Simulation summary

At the MACE-MPA-0+D3(BJ) (machine-learned potential) level, AgZnGaTe3 (silver zinc gallium telluride) (Cm, no. 8) shows a G_VRH of 15.02 GPa, an aggregate Young's modulus Y (VRH) of 40.67 GPa, a Hill-averaged Poisson ratio of 0.354, an aggregate compressional wave velocity V_P of 3.377 km s⁻¹, a transverse acoustic velocity v_T in polycrystalline form of 1.605 km s⁻¹ and a Debye characteristic temperature from elastic data of 173.6 K.
According to DFT-LDA, SnSO (Imma, no. 74) has a G_VRH of 36.80 GPa, an aggregate Young's modulus Y (VRH) of 92.02 GPa, a Hill-averaged Poisson ratio of 0.250, an aggregate compressional wave velocity V_P of 4.668 km s⁻¹, a transverse acoustic velocity v_T in polycrystalline form of 2.694 km s⁻¹ and a Debye characteristic temperature from elastic data of 338.5 K.
At the PET-OMat-S (machine-learned potential) level, Hf6Sb2As (P-62m, no. 189) shows a G_VRH of 46.81 GPa, an aggregate Young's modulus Y (VRH) of 124.6 GPa, an elastic stiffness coefficient c11 of 175.5 GPa, an elastic stiffness coefficient c12 of 92.70 GPa, an elastic stiffness coefficient c13 of 103.3 GPa and an elastic stiffness coefficient c33 of 157.0 GPa.
According to HSE06 hybrid DFT, Be2Zn4TeSe5 (Cm, no. 8) has a G_VRH of 32.36 GPa, an aggregate Young's modulus Y (VRH) of 82.93 GPa, a formation energy referenced to the P3m1 phases of BeZn2Te3 and BeZn2Se3 of 32.60 meV/atom, a Hill-averaged Poisson ratio of 0.281, an aggregate compressional wave velocity V_P of 4.598 km s⁻¹ and a transverse acoustic velocity v_T in polycrystalline form of 2.536 km s⁻¹.
At the MACE-MPA-0 (machine-learned potential) level, Pb2SrCaTe4 (lead strontium calcium telluride) (P2/m, no. 10) shows a G_VRH of 21.38 GPa, an aggregate Young's modulus Y (VRH) of 53.46 GPa, a maximum zone-centre vibrational frequency of the computational cell of 149.2 cm-1, a Hill-averaged Poisson ratio of 0.250, an aggregate compressional wave velocity V_P of 3.239 km s⁻¹ and a transverse acoustic velocity v_T in polycrystalline form of 1.869 km s⁻¹.
At the rVV10 level, TaMo3ReS10 (tantalum molybdenum rhenium sulfide) (Cm, no. 8) shows a G_VRH of 34.28 GPa, an aggregate Young's modulus Y (VRH) of 85.30 GPa and a Hill-averaged Poisson ratio of 0.244.
According to MACE-MPA-0 (machine-learned potential), Zn7S3Te4 (Imm2, no. 44) has a G_VRH of 21.61 GPa, an aggregate Young's modulus Y (VRH) of 56.07 GPa, a Hill-averaged Poisson ratio of 0.297, an aggregate compressional wave velocity V_P of 3.890 km s⁻¹, a transverse acoustic velocity v_T in polycrystalline form of 2.089 km s⁻¹ and a Debye characteristic temperature from elastic data of 235.9 K.
According to HSE06 hybrid DFT, CdPb5S6 (cadmium lead sulfide) (C2/m, no. 12) has a G_VRH of 27.14 GPa, an aggregate Young's modulus Y (VRH) of 69.72 GPa, a formation energy referenced to the Fm-3m phases of PbS and CdS of 12.39 meV/atom, a Hill-averaged Poisson ratio of 0.284, an aggregate compressional wave velocity V_P of 3.526 km s⁻¹ and a transverse acoustic velocity v_T in polycrystalline form of 1.935 km s⁻¹.
According to PET-MAD-S 1.6 (machine-learned potential), Pt3In2Sb (Cmcm) has a G_VRH of 42.15 GPa, an aggregate Young's modulus Y (VRH) of 113.6 GPa, a Hill-averaged Poisson ratio of 0.347, an aggregate compressional wave velocity V_P of 3.763 km s⁻¹, a transverse acoustic velocity v_T in polycrystalline form of 1.820 km s⁻¹ and a Debye characteristic temperature from elastic data of 223.0 K.
At the DFT (PBEsol) level, Ga4AlPSb4 (Imm2, no. 44) shows a G_VRH of 33.25 GPa, an aggregate Young's modulus Y (VRH) of 83.55 GPa, a Hill-averaged Poisson ratio of 0.256, an empirically predicted hardness H_V of 5.021 GPa, an aggregate compressional wave velocity V_P of 4.455 km s⁻¹ and a transverse acoustic velocity v_T in polycrystalline form of 2.550 km s⁻¹.
At the PET-OMAD-S (machine-learned potential) level, Ca3PBr2Cl (P4/mmm, no. 123) shows a G_VRH of 26.78 GPa, an aggregate Young's modulus Y (VRH) of 65.07 GPa, a maximum zone-centre vibrational frequency of the computational cell of 248.5 cm-1, a formation energy referenced to the Pm-3m phases of Ca3PBr3 and Ca3PCl3 of 4.673 meV/atom, a Hill-averaged Poisson ratio of 0.215 and an aggregate compressional wave velocity V_P of 4.927 km s⁻¹.
At the PET-OMAD-S (machine-learned potential) level, BeZnCuGaSe4 (I-4, no. 82) shows a G_VRH of 33.33 GPa, an aggregate Young's modulus Y (VRH) of 85.95 GPa, a maximum zone-centre vibrational frequency of the computational cell of 477.4 cm-1, a formation energy referenced to the I-42m phases of Be2CuGaSe4 and Zn2CuGaSe4 of -1.839 meV/atom, a Hill-averaged Poisson ratio of 0.289 and an aggregate compressional wave velocity V_P of 4.594 km s⁻¹.
According to PET-OMAD-S (machine-learned potential), Pt2AuCu3Pd2 intermetallic (Fmmm, no. 69) has a G_VRH of 54.09 GPa, an aggregate Young's modulus Y (VRH) of 148.1 GPa, a maximum zone-centre vibrational frequency of the computational cell of 247.6 cm-1, a formation energy referenced to the I4/mmm phases of Pt2AuCu5 and Pt2AuPd5 of -1.000 meV/atom, a Hill-averaged Poisson ratio of 0.369 and an aggregate compressional wave velocity V_P of 4.193 km s⁻¹.
According to PET-OMat-S (machine-learned potential), Nb6Zn2Mg3In intermetallic (I4mm, no. 107) has a G_VRH of 36.46 GPa, an aggregate Young's modulus Y (VRH) of 98.54 GPa, a maximum zone-centre vibrational frequency of the computational cell of 322.8 cm-1, a formation energy referenced to the P4/mmm phases of Nb3ZnIn2 and Nb3ZnMg2 of -34.05 meV/atom and a Hill-averaged Poisson ratio of 0.351.
At the DFT (PBEsol) level, Ba3SrTa2O9 (P-3m1) shows a G_VRH of 50.93 GPa, an aggregate Young's modulus Y (VRH) of 130.7 GPa, an elastic stiffness coefficient c11 of 209.1 GPa, an elastic stiffness coefficient c12 of 75.48 GPa, an elastic stiffness coefficient c13 of 72.99 GPa and an elastic stiffness coefficient c33 of 102.1 GPa.
According to EAM (force field), Ta3Au2 intermetallic (I4/mmm, no. 139) (remark: doubtful: it relaxed to a cell whose proportions differ from the given one's by over 8%) has a G_VRH of 43.40 GPa, an aggregate Young's modulus Y (VRH) of 119.3 GPa, an elastic stiffness coefficient c11 of 193.6 GPa, an elastic stiffness coefficient c12 of 138.3 GPa, an elastic stiffness coefficient c13 of 144.8 GPa and an elastic stiffness coefficient c33 of 185.1 GPa.
According to EAM (force field), Ag5Cu2Au (Pmm2) has a G_VRH of 34.94 GPa, an aggregate Young's modulus Y (VRH) of 95.17 GPa, a maximum zone-centre vibrational frequency of the computational cell of 194.8 cm-1, a formation energy referenced to the Pmm2 phases of Ag5Cu3 and Ag5Au3 of -23.87 meV/atom, a Hill-averaged Poisson ratio of 0.362 and an aggregate compressional wave velocity V_P of 3.789 km s⁻¹.
According to PET-OMAD-S+D3(BJ) (machine-learned potential), Al2Si2P3Br3 (P31m, no. 157) has a G_VRH of 25.34 GPa, an aggregate Young's modulus Y (VRH) of 58.09 GPa, an elastic stiffness coefficient c11 of 99.32 GPa, an elastic stiffness coefficient c12 of 29.59 GPa, an elastic stiffness coefficient c13 of -1.77 GPa and an elastic stiffness coefficient c33 of 37.21 GPa.
At the PET-OMat-S (machine-learned potential) level, TaW2Mo2 intermetallic (R-3m, no. 166) shows a G_VRH of 104.3 GPa, an aggregate Young's modulus Y (VRH) of 275.6 GPa, an elastic stiffness coefficient c11 of 388.9 GPa, an elastic stiffness coefficient c12 of 183.7 GPa, an elastic stiffness coefficient c13 of 195.7 GPa and an elastic stiffness coefficient c33 of 384.3 GPa.
According to PET-OMat-S (machine-learned potential), Zr2Ti2Fe2As3 (Amm2) (remark: doubtful: it relaxed to a cell whose proportions differ from the given one's by over 8%) has a G_VRH of 73.87 GPa, an aggregate Young's modulus Y (VRH) of 188.3 GPa, a maximum zone-centre vibrational frequency of the computational cell of 314.8 cm-1, a formation energy referenced to the Amm2 phases of Ti4Fe2As3 and Zr4Fe2As3 of -33.73 meV/atom, a Hill-averaged Poisson ratio of 0.275 and an aggregate compressional wave velocity V_P of 5.775 km s⁻¹.
At the PET-OMat-S (machine-learned potential) level, Sr2La6Li3Mg intermetallic (I4mm, no. 107) shows a G_VRH of 11.10 GPa, an aggregate Young's modulus Y (VRH) of 28.30 GPa, a maximum zone-centre vibrational frequency of the computational cell of 289.1 cm-1, a formation energy referenced to the P4/mmm phases of SrLa3Mg2 and SrLa3Li2 of -1.012 meV/atom, a Hill-averaged Poisson ratio of 0.275 and an aggregate compressional wave velocity V_P of 2.926 km s⁻¹.
According to DFT (PBEsol), Sr4PSbICl (P2/m, no. 10) has a G_VRH of 14.85 GPa, an aggregate Young's modulus Y (VRH) of 37.77 GPa, a maximum zone-centre vibrational frequency of the computational cell of 219.2 cm-1, a Hill-averaged Poisson ratio of 0.272, an aggregate compressional wave velocity V_P of 3.431 km s⁻¹ and a transverse acoustic velocity v_T in polycrystalline form of 1.920 km s⁻¹.
According to PET-OMat-S (machine-learned potential), Ba4NiPt7P12 (barium nickel platinum phosphide) (P-1, no. 2) has a G_VRH of 35.02 GPa, an aggregate Young's modulus Y (VRH) of 92.29 GPa, a maximum zone-centre vibrational frequency of the computational cell of 474.1 cm-1, a formation energy referenced to the P21/c phases of BaPt2P3 and BaNi2P3 of 9.832 meV/atom, a Hill-averaged Poisson ratio of 0.318 and an aggregate compressional wave velocity V_P of 4.292 km s⁻¹.
At the PET-MAD-S 1.6 (machine-learned potential) level, PtBiS (platinum bismuth sulfide) (P213, no. 198) shows a G_VRH of 33.08 GPa, an aggregate Young's modulus Y (VRH) of 88.89 GPa, an elastic stiffness coefficient c11 of 141.8 GPa, an elastic stiffness coefficient c12 of 71.30 GPa, an elastic stiffness coefficient c44 of 31.69 GPa and a Hill-averaged Poisson ratio of 0.344.